Task: estimate the PBEsol ΔSCF on r²SCAN+rVV10 geometries result for a surface Hf atom (bonded to 5 O and N, and to Cl of the adsorbate; 1.2 Å below the adsorbate-free surface's top heavy atom) beside reacted Cl2 (split into Cl (on Hf) and Cl (on N)) on aminated monoclinic HfO2(001) slab with 3.8 NH2 and 3.8 OH per nm², both in bridge sites (adsorbed at an areal density of 0.95/nm²) (remark: its lab check passed, but had no case like this; the surface is metastable, as it has a lower form; other products may be lower; less sure for a transition metal in a compound).
Answer: Hf 4f7/2 binding energy shift relative to the substrate peak 0.13 eV